Simulation summary

Eu-doped, O-deficient tetragonal Hf0.5Zr0.5O2 (P42/nmc) with Eu on 12.5% of cation sites and compensating vacancies on 3.12% of O sites, fully relaxed, single Hf14Zr14Eu4O62 SQS by r²SCAN+rVV10 (remark: the tetragonal cell is distorted, and is tetragonal only on average; nearer to cubic than to tetragonal) -> Bader charge of Eu (average) 2.22 e, Bader charge of Hf (average) 2.73 e, Bader charge of Zr (average) 2.70 e, Bader charge of O (average) -1.37 e